Computed values

[DD-PBE0 on HSE06 geometries] baddeleyite-type HfO2, Vac_O–Ti_Hf complex, charge +1, spin 1/2, on the O site with 3 Hf at a mean 2.08 Å, about C1 symmetry, nucleus: Hf with 7 O at 2.04 to 2.24 Å, 3.43 Å from the atom with the most spin (remark: hardly checked against measurements for such a metal; the isotropic part lacks core polarization): A_iso(¹⁷⁷Hf) = 6.00 MHz, ¹⁷⁷Hf anisotropic hyperfine parameter b (A∥ = a + 2b) = 0.25 MHz